Relaxed structures from a DFT study of C on Si's site near the interface of nitrided SiO2 on the polar faces of 4H-SiC

They can include metastable forms and reference structures, such as a clean host or a free molecule. Learned potentials proposed many of the starting structures, and made any amorphous part.

A periodic cell (C167H6N26O124Si243), relaxed in HSE06:
566
Lattice="10.6704 11.089 0 -11.524 11.089 0 -0.4669 -0.38 26.8402" pbc="T T T"
C -3.52 11.796 0.529
C 7.57 11.785 0.564
C 3.296 7.29 0.706
C 0.217 7.941 0.692
C -9.477 13.153 0.72
C 1.615 13.153 0.737
C 2.871 18.38 0.703
C -0.218 19.035 0.691
C -0.957 2.932 0.821
C -4.749 6.517 0.763
C -1.383 14.03 0.818
C -5.179 17.61 0.771
C 1.223 5.058 0.886
N -2.714 8.786 0.906
N 8.381 8.786 0.914
N -5.683 9.567 0.889
N 5.413 9.566 0.897
N -0.543 10.969 0.915
N 10.553 10.969 0.921
N -6.508 12.465 0.948
C 0.798 16.15 0.889
N -1.841 5.823 1.034
N -8.638 10.249 0.962
N 2.46 10.248 0.965
N 4.588 12.466 0.953
N -4.42 14.699 0.992
N 6.678 14.695 0.994
N -7.321 15.373 1
N 3.776 15.374 0.999
N -2.269 16.913 1.031
Si -6.062 7.855 1.302
Si 5.033 7.855 1.307
Si -1.041 9.286 1.31
Si -3.984 10.011 1.263
Si 7.11 10.006 1.281
Si -1.786 12.224 1.316
Si 9.311 12.219 1.331
Si 1.572 19.639 1.345
Si -1.471 20.377 1.318
Si 0.777 3.33 1.441
Si 2.954 5.517 1.446
Si -3.042 7.076 1.423
Si 2 8.549 1.35
Si -6.95 10.758 1.384
Si 4.147 10.758 1.389
Si -9.936 11.415 1.373
Si 1.16 11.413 1.378
Si -4.831 12.992 1.36
Si 6.264 12.99 1.372
Si -7.753 13.678 1.386
Si 3.343 13.679 1.389
Si 0.348 14.423 1.448
Si 2.528 16.607 1.447
Si -3.47 18.166 1.426
Si -2.312 4.134 1.452
Si -0.153 6.248 1.486
Si -2.74 15.226 1.452
Si -5.673 15.868 1.457
Si 5.425 15.867 1.454
Si -0.581 17.339 1.484
C -6.098 7.774 3.213
C 4.997 7.774 3.218
C 1.997 8.497 3.245
C -0.965 9.238 3.221
C -3.961 10.033 3.193
C 7.134 10.029 3.205
C -1.835 12.223 3.222
C 9.262 12.221 3.231
C 1.57 19.586 3.241
C -1.393 20.328 3.227
C 0.754 3.332 3.307
C -2.259 4.087 3.316
C 2.888 5.565 3.312
C -0.114 6.288 3.335
C -3.113 7.059 3.294
C -6.949 10.733 3.267
C 4.147 10.734 3.271
C -9.939 11.47 3.262
C 1.157 11.468 3.265
C -4.805 12.945 3.252
C 6.29 12.945 3.26
C -7.804 13.68 3.277
C 3.293 13.681 3.28
C 0.326 14.424 3.311
C -2.687 15.177 3.316
C -5.662 15.919 3.32
C 5.436 15.919 3.318
C 2.462 16.655 3.312
C -0.542 17.378 3.334
C -3.541 18.147 3.298
Si 0.306 1.605 3.897
Si 2.46 3.829 3.926
Si -0.543 4.56 3.934
Si -3.534 5.33 3.934
Si 4.588 6.064 3.92
Si 1.596 6.787 3.922
Si -1.402 7.539 3.917
Si -4.393 8.301 3.87
Si 6.702 8.299 3.876
Si -7.383 9.006 3.875
Si 3.713 9.006 3.88
Si 0.727 9.739 3.885
Si -2.254 10.488 3.853
Si 8.842 10.486 3.861
Si -5.241 11.23 3.888
Si 5.854 11.23 3.895
Si -8.232 11.959 3.905
Si 2.865 11.959 3.907
Si -0.123 12.694 3.896
Si -3.111 13.441 3.9
Si 7.986 13.441 3.904
Si -6.09 14.178 3.91
Si 5.007 14.18 3.912
Si 2.033 14.92 3.928
Si -0.972 15.651 3.935
Si -3.962 16.418 3.936
Si 4.163 17.154 3.919
Si 1.169 17.877 3.92
Si -1.83 18.628 3.92
Si 0.3 20.829 3.884
C 0.303 1.607 5.787
C 2.451 3.835 5.807
C -0.545 4.569 5.811
C -3.536 5.326 5.812
C 4.583 6.064 5.805
C 1.591 6.792 5.809
C -1.406 7.539 5.801
C -4.4 8.285 5.777
C 6.696 8.283 5.782
C -7.384 9.005 5.781
C 3.713 9.004 5.785
C 0.729 9.737 5.781
C -2.258 10.481 5.76
C 8.838 10.48 5.764
C -5.245 11.228 5.789
C 5.851 11.228 5.793
C -8.231 11.963 5.797
C 2.865 11.963 5.798
C -0.125 12.697 5.786
C -3.109 13.44 5.792
C 7.988 13.44 5.794
C -6.088 14.182 5.797
C 5.009 14.184 5.798
C 2.024 14.925 5.808
C -0.973 15.659 5.812
C -3.964 16.414 5.814
C 4.157 17.154 5.803
C 1.163 17.881 5.808
C -1.834 18.627 5.803
C 0.303 20.826 5.78
Si 0.739 3.335 6.414
Si -2.261 4.085 6.411
Si 2.879 5.564 6.422
Si -0.125 6.305 6.415
Si -3.116 7.052 6.422
Si -6.1 7.786 6.422
Si 4.996 7.785 6.426
Si 2.01 8.514 6.429
Si -0.978 9.26 6.416
Si -3.966 10 6.41
Si 7.131 9.999 6.413
Si -6.953 10.729 6.417
Si 4.143 10.729 6.42
Si -9.94 11.459 6.404
Si 1.156 11.46 6.404
Si -1.832 12.199 6.398
Si 9.266 12.199 6.399
Si -4.814 12.949 6.422
Si 6.283 12.949 6.423
Si -7.793 13.689 6.417
Si 3.304 13.69 6.417
Si 0.311 14.424 6.414
Si -2.689 15.173 6.412
Si -5.669 15.913 6.428
Si 5.429 15.914 6.427
Si 2.452 16.654 6.42
Si -0.553 17.394 6.416
Si -3.544 18.14 6.426
Si 1.583 19.603 6.427
Si -1.404 20.348 6.417
C -1.407 1.104 8.277
C 0.737 3.338 8.295
C -2.269 4.091 8.282
C -5.248 4.823 8.313
C 2.879 5.564 8.299
C -0.133 6.311 8.291
C -3.115 7.048 8.314
C -6.104 7.78 8.312
C 4.992 7.779 8.316
C -9.091 8.513 8.324
C 2.006 8.513 8.326
C -0.978 9.263 8.309
C -3.97 9.997 8.304
C 7.127 9.995 8.306
C -6.957 10.728 8.314
C 4.14 10.728 8.315
C -9.939 11.454 8.283
C 1.158 11.455 8.283
C -1.834 12.194 8.277
C -4.817 12.952 8.311
C 6.28 12.953 8.31
C -7.79 13.693 8.294
C 3.308 13.694 8.294
C 0.31 14.426 8.295
C -2.697 15.179 8.284
C -5.676 15.911 8.316
C 2.452 16.653 8.297
C -0.56 17.399 8.291
C -3.543 18.135 8.317
C -1.404 20.35 8.309
Si -1.004 2.839 8.866
Si -3.965 3.594 8.936
Si 1.164 5.098 8.891
Si -1.829 5.807 8.933
Si -4.824 6.549 8.944
Si -2.685 8.775 8.941
Si -5.676 9.497 8.948
Si 5.42 9.496 8.95
Si -11.64 10.984 8.937
Si -0.543 10.986 8.938
Si -3.537 11.719 8.937
Si 7.56 11.719 8.936
Si -6.526 12.456 8.942
Si 4.571 12.456 8.941
Si -9.488 13.168 8.889
Si 1.609 13.168 8.888
Si -1.432 13.927 8.868
Si -4.393 14.682 8.94
Si 3.719 15.417 8.948
Si 0.737 16.186 8.89
Si -2.256 16.894 8.935
Si -5.253 17.636 8.948
Si -3.111 19.862 8.942
Si -7.808 7.281 8.957
Si 3.287 7.281 8.96
Si 0.291 8.024 8.954
Si -8.667 10.236 8.956
Si 2.43 10.237 8.957
Si -7.38 15.417 8.952
Si -0.135 19.112 8.953
C -1.014 2.837 10.714
C -9.48 13.156 10.748
C 1.619 13.158 10.747
C -1.442 13.925 10.716
C 0.737 16.199 10.749
C -3.96 3.6 10.829
C 1.163 5.111 10.751
C -1.827 5.804 10.833
C -4.823 6.548 10.838
C -2.685 8.783 10.834
C -5.684 9.486 10.848
C 5.412 9.485 10.849
C -11.635 10.992 10.841
C -0.537 10.996 10.843
C -3.537 11.725 10.834
C 7.56 11.724 10.831
C -6.534 12.456 10.836
C 4.565 12.457 10.834
C -4.389 14.688 10.833
C -2.255 16.89 10.835
C -5.252 17.635 10.843
C -3.111 19.869 10.834
C -7.819 7.271 10.861
C 3.276 7.272 10.866
C 0.275 8.022 10.862
C -8.676 10.23 10.867
C 2.421 10.232 10.866
C -7.38 15.419 10.859
C 3.72 15.419 10.854
C -0.15 19.107 10.86
Si 0.73 3.336 11.141
Si 0.303 14.425 11.141
Si -1.39 1.145 11.434
Si -2.233 4.067 11.436
Si -3.109 7.051 11.433
Si -1.818 12.236 11.442
Si -4.827 12.964 11.443
Si 6.272 12.965 11.438
Si -2.661 15.154 11.44
Si -3.537 18.138 11.436
Si -5.233 4.825 11.475
Si 2.84 5.543 11.492
Si -0.124 6.28 11.488
Si -6.113 7.753 11.491
Si 4.982 7.753 11.497
Si -9.115 8.495 11.485
Si 1.98 8.499 11.487
Si -0.984 9.287 11.478
Si -3.98 10.003 11.457
Si 7.117 10.001 11.453
Si -6.96 10.727 11.463
Si 4.138 10.729 11.462
Si -9.937 11.484 11.504
Si 1.162 11.488 11.504
Si -7.823 13.69 11.462
Si 3.277 13.692 11.46
Si -5.663 15.912 11.482
Si 2.416 16.631 11.486
Si -0.551 17.366 11.488
Si -1.408 20.37 11.477
C 0.729 3.331 12.864
C 0.302 14.42 12.864
C -1.374 1.173 13.331
C -3.102 7.063 13.296
C -3.993 10.013 13.345
C 7.106 10.012 13.338
C -1.803 12.265 13.343
C -4.846 12.975 13.312
C 6.254 12.979 13.306
C -3.532 18.15 13.299
C -2.197 4.054 13.353
C -5.194 4.837 13.388
C 2.816 5.505 13.428
C -0.135 6.257 13.44
C -6.133 7.723 13.41
C 4.96 7.723 13.42
C -9.134 8.482 13.37
C 1.958 8.491 13.371
C -0.996 9.323 13.388
C -6.967 10.712 13.354
C 4.133 10.716 13.351
C -7.844 13.701 13.37
C 3.26 13.706 13.368
C -2.626 15.141 13.358
C -5.627 15.92 13.396
C 2.394 16.591 13.42
C -0.563 17.341 13.438
C -1.417 20.4 13.387
C -9.94 11.504 13.493
C 1.163 11.512 13.491
Si 0.353 1.842 13.888
Si -2.693 2.361 13.919
Si 2.204 3.738 13.881
Si -0.378 4.386 13.892
Si -3.436 5.337 13.919
Si -7.419 8.981 13.928
Si 3.675 8.988 13.928
Si 8.799 10.556 13.942
Si -5.276 11.253 13.948
Si 5.826 11.256 13.94
Si -0.072 12.933 13.89
Si -3.125 13.451 13.931
Si 1.78 14.827 13.877
Si -0.804 15.472 13.894
Si -3.868 16.423 13.921
Si -6.55 5.964 14.048
Si -1.426 7.59 13.953
Si -4.403 8.266 13.966
Si 6.693 8.267 13.967
Si -2.307 10.565 13.961
Si -8.198 11.977 14.004
Si 2.907 11.984 14.004
Si -6.112 14.215 13.99
Si 4.993 14.224 13.986
Si -1.855 18.671 13.959
Si 4.542 5.96 14.06
Si 1.558 6.74 14.079
Si -10.384 9.737 14.069
Si 0.707 9.752 14.065
Si 1.132 17.816 14.073
C 0.727 3.303 15.178
C 0.309 14.39 15.176
H -4.392 8.257 15.445
H 6.709 8.266 15.447
O -3.149 5.466 15.533
O 3.466 8.955 15.549
O -3.582 16.55 15.533
O -2.707 2.196 15.557
O -7.617 8.926 15.551
O 8.549 10.743 15.575
O -2.571 10.763 15.597
O -7.899 12.055 15.628
O 3.22 12.075 15.625
O -3.153 13.293 15.572
O 4.529 5.661 15.699
N -1.606 7.792 15.663
N -5.238 11.504 15.69
N 5.875 11.512 15.679
N 4.954 14.21 15.749
O 4.116 16.77 15.687
N -2.033 18.863 15.673
N 0.712 9.445 15.812
N -6.17 14.186 15.751
N 1.196 17.864 15.85
N 0.309 20.494 15.812
N 1.617 6.815 15.856
Si -3.629 11.867 16.214
Si 7.495 11.851 16.182
H 0.71 3.276 16.265
Si -8.971 8.411 16.278
Si 2.107 8.458 16.282
Si -6.485 12.551 16.291
Si 4.638 12.571 16.283
H 0.295 14.36 16.264
Si -2.121 6.337 16.427
Si -2.536 17.397 16.429
O -0.75 5.463 16.692
Si -0.643 8.793 16.695
Si -6.525 15.572 16.736
Si 4.594 15.604 16.733
O -1.166 16.513 16.658
Si -1.043 19.847 16.699
Si 0.595 6.278 17.168
Si 0.175 17.318 17.161
O -4.985 5.23 17.709
O -2.882 6.797 17.746
O 0.011 7.701 17.716
O -5.399 16.243 17.694
O -0.42 18.734 17.716
O -8.53 8.366 17.809
O 2.55 8.47 17.81
O -1.363 9.7 17.832
O -3.687 12.02 17.797
O 7.488 11.963 17.76
O 3.525 15.03 17.85
O -3.273 17.802 17.779
O -1.706 20.787 17.832
O -6.627 12.591 17.907
O 4.505 12.617 17.899
O -7.598 15.004 17.858
Si -4.224 6.391 18.532
Si -4.632 17.384 18.533
O 1.155 5.676 18.588
O 0.707 16.693 18.585
O 5.995 7.634 18.696
O -5.119 7.73 18.726
O -0.071 11.722 18.744
Si -7.517 13.657 18.771
Si 3.599 13.678 18.752
O 0.244 0.687 18.882
O 2.116 13.081 18.934
O -8.991 13.042 18.986
Si -1.069 10.522 19.186
Si 10.005 10.472 19.231
Si 7.178 11.446 19.247
Si -8.687 8.805 19.338
O 6.007 10.317 19.268
O -9.118 10.364 19.324
Si -3.896 11.557 19.326
Si 2.466 8.856 19.357
O -5.03 10.383 19.404
O 2.126 10.432 19.437
Si 1.331 11.837 19.547
Si -9.813 11.806 19.576
Si 5.538 8.813 19.708
Si -5.591 8.882 19.767
O 8.541 10.785 19.755
O -2.462 11.018 19.764
O -3.657 5.829 19.931
O -4.106 16.792 19.935
Si 0.675 6.383 20.008
O 3.952 8.715 19.954
O -7.193 8.81 19.951
Si 0.219 17.361 20.022
O -0.958 6.193 20.096
O 1.412 7.848 20.078
O 6.978 12.779 20.134
O -1.402 17.003 20.144
O 0.944 18.855 20.06
O -4.15 12.909 20.21
O -6.877 13.856 20.237
O 4.203 13.852 20.231
O -0.391 9.872 20.545
O -0.828 20.909 20.586
Si -2.29 5.494 20.73
O -2.191 3.863 20.819
O -2.769 14.674 20.764
Si -2.784 16.338 20.75
O 6.219 8.468 21.116
O 0.978 12.018 21.129
O -4.998 8.461 21.202
O -10.062 11.92 21.184
C -3.673 13.729 21.246
Si -3.183 2.678 21.322
O 1.187 5.667 21.37
O 0.788 16.722 21.403
Si -6.259 13.652 21.712
Si -10.882 10.671 21.845
Si 0.159 10.776 21.802
Si 4.708 13.664 21.75
O -4.779 14.373 21.777
O 6.123 14.442 21.895
O -3.514 10.42 22.031
O -2.491 6.08 22.212
O 7.673 10.374 22.161
O -6.017 12.116 22.165
O 5.03 12.128 22.177
O -3.036 13.008 22.248
O -2.969 16.914 22.241
O -2.454 1.814 22.485
Si -4.476 9.22 22.508
Si 6.667 9.164 22.48
O -1.078 11.32 22.663
O -0.544 0.086 22.793
O -9.849 9.887 22.817
O 1.167 10.001 22.806
Si -2.657 11.527 22.818
O -7.29 14.232 22.807
O 3.572 14.175 22.762
Si 1.341 5.723 22.97
Si 8.562 11.408 23.007
Si 0.888 16.862 23.005
O 7.424 8.043 23.309
O 5.413 9.78 23.289
O 1.948 4.299 23.391
O 2.373 6.865 23.449
O -3.663 8.173 23.38
O -5.678 9.839 23.383
Si -3.317 6.612 23.471
Si 4.889 11.28 23.549
Si -3.779 17.57 23.456
O 1.931 18.007 23.456
Si -6.218 11.341 23.573
O 1.441 15.46 23.554
O -4.661 5.737 23.68
O -5.154 16.752 23.689
O -0.499 17.21 23.748
O -0.025 6.017 23.774
O -7.792 11.287 23.824
O 3.323 11.235 23.857
Si 3.277 3.642 24.006
Si 2.79 14.746 24.043
Si 2.01 10.361 24.147
Si -9.051 10.35 24.155
O -3.005 11.225 24.392
O 8.197 11.088 24.569
O -6.497 7.317 24.686
O 4.584 7.332 24.7
O 4.175 4.707 24.823
Si -5.773 5.873 24.831
O -2.401 6.551 24.779
Si -8.091 7.522 24.797
Si 2.982 7.508 24.79
O 5.721 11.934 24.799
O -5.436 12.047 24.826
O 3.816 15.767 24.764
O -2.88 17.571 24.78
Si 5.285 5.875 24.853
O 2.491 9.023 24.885
O -8.514 9.056 24.933
O -8.84 13.619 25.03
Si -0.937 6.026 25.109
O -9.983 11.233 25.128
O 1.111 11.24 25.149
O 2.25 13.63 25.083
Si -1.383 17.139 25.101
O -0.02 2.181 25.229
O -0.454 13.262 25.236
O -2.803 2.342 25.365
O -3.228 13.496 25.358
O -1.134 4.461 25.506
Si 7.186 11.937 25.525
Si -3.935 12.011 25.477
O -1.498 15.567 25.5
Si 1.461 1.667 25.677
Si 1.023 12.757 25.702
Si -1.347 2.897 25.845
Si -1.762 14.012 25.845
O 2.545 6.717 26.144
O -0.276 7.125 26.142
O 2.129 17.803 26.138
O -0.733 18.242 26.135
O -4.968 5.883 26.224
O -5.408 16.98 26.23
H 0.798 4.684 26.637
H 0.372 15.775 26.641
